formula & space group & system & method & remark & result \\
\hline
Ca1 S3 Sn2 & I4/mmm, No. 139 & - & optB88-vdW & - & elastic constant C$_{13}$ 17.53 GPa; elastic constant C$_{33}$ 132.8 GPa; elastic constant C$_{44}$ 20.00 GPa; VRH Poisson's ratio 0.257; longitudinal wave speed c$_{L}$ in a polycrystal 4.929 km/s; transverse sound velocity v$_{t}$ of the polycrystalline aggregate 2.820 km/s \\
Co1 Mo3 Ni2 Si3 & Imm2, No. 44 & (100) slab, 7.4 Å film & BEEF-vdW & doubtful: it includes the strain energy of another functional's geometry & surface energy γ 1.83 J m⁻² \\
Ca1 Cl8 Sr1 Zn2 & I$\bar{4}$, No. 82 & - & MS0 & doubtful & hole eff. mass (directional harmonic avg.) 1.744 m0 \\
In1 Lu3 S6 & R$\bar{3}$, No. 148 & - & DFT-r2SCAN & - & density 5.777 g/cm3; nearest-neighbor distance averaged over all atoms 2.619 Å; unit cell dimension a 11.14 Å; c-axis lattice parameter 13.35 Å; avg. distance from S to its 4 NNs 2.678 Å \\